Calculated properties

Sc5S4Cl2 (space group P3m1); linear response in r2SCAN; electron-phonon coupling λ 0.76
V5SiC2 (space group I4/mcm); linear response in r2SCAN; electron-phonon coupling λ 0.31